{"formula": "wurtzite GaN", "case": "interstitial Ti, charge +3, spin 1/2, about Cs symmetry, nucleus: Ga with 4 N at 1.91 to 2.01 Å, 2.81 Å from the atom with the most spin", "xc": "PBEsol on HSE06 geometries", "remark": "the isotropic part lacks core polarization", "A_iso(⁶⁹Ga) [MHz]": 48.6, "b(⁶⁹Ga) (axial hf term, A∥ = a + 2b) [MHz]": 1.31}